DFT results

We ran hybrid DFT (HSE06) on a (110)-oriented surface of Cs2MnCl6 (No. 225) (3.6 Å film) and found that its surface energy per unit area is 0.12 J/m².

When the (10-10) surface of BaRh2In (R-3m) (4.0 Å film) is calculated with DFT (PBEsol), the surface energy per unit area is 1.07 J/m².

When a (10-10)-oriented surface of Sc2Ir3Ga (No. 164) (11.5 Å film) is calculated with OFR2 (remark: doubtful: it includes the strain energy of another functional's geometry), the surface energy per unit area is 2.24 J/m².

We ran r2SCAN+SOC on the (100) surface of Ti5InBi2 (I4/mcm) (10.6 Å film) (remark: doubtful: it includes the strain energy of another functional's geometry) and found that its surface energy per unit area is 1.34 J/m².